{"formula": "rhombohedral LaAlO3", "sg": "R-3c", "case": "interstitial Au, with the pure elements as reservoirs", "xc": "rev-vdW-DF2 with HSE06 band edges", "remark": "a lower state may be missing; not checked against measurements", "formation energy ΔE_f with the Fermi level at the center of the bandgap [eV]": 9.27, "stable charge state q at midgap E_F [e]": 1}